DFT results

1. am-InGaZnO$_4$, O atom (neighbours Ga at 1.87 Å (which has 4 O), Zn at 1.94 Å (5 O), Zn at 2.07 Å (4 O)), non-defective cell, melt-quench realization 5, spectrum broadened by 1 eV, photon energies calibrated using the experimental ZnO peak: r²SCAN with half a core hole (remark: not checked against measurements; a learned potential made the glass) σ$_{peak}$ (O K-edge absorption, 1st of 3 peaks) 1.37 Mb, oxygen K-edge photoabsorption cross section at peak 2 of 3 0.63 Mb, O K-edge XAS peak height (absolute cross section, 3rd of 3 peaks) 0.66 Mb